formula  space group  functional  energy relative to the composition-weighted average of K2NaRhH6 and Rb2NaRhH6 in their P-3m1 forms [meV/atom]
RbKNaRhH6  P3m1  rev-vdW-DF2  1.056